DFT-r2SCAN gives O6Pb2TaY (Pmm2) (remark: doubtful) a hole mass (harmonic mean over directions) of 0.683 m_e. DFT-r2SCAN predicts that Ga2ScInN4 (P2/m) (remark: doubtful) has a hole mass (harmonic mean over directions) of 0.614 m_e.